Computed values

| Formula | Symmetry | System | Method | Remark | Adsorption energy per F atom relative to ½ F2 (negative = bound, no ZPE) [eV] |
|---|---|---|---|---|---|
| MoSi2 | I4/mmm | free-standing 0.68 nm thick (110) film, 3-atomic-layer slab, ordered F adsorption on the top side at a coverage of 5.6 × 10¹⁴ atoms/cm² | RPBE on rescaled r²SCAN geometries | not checked against measurements | -3.39 |